Calculated properties

CdIn4Sb4S [R3m], (11-20) slab, 9.1 Å slab | SG4 | theoretical Eg^dir 0.938 eV